Crystal, Space group, Theory, Remark, Energy of mixing from IrPt2NiSi4 and CoPt2NiSi4 in the Pm structure [meV/atom]
Ni2Pt4IrCoSi8, "Cm, #8", r2SCAN, doubtful: it includes the strain energy of another functional's geometry, 0.485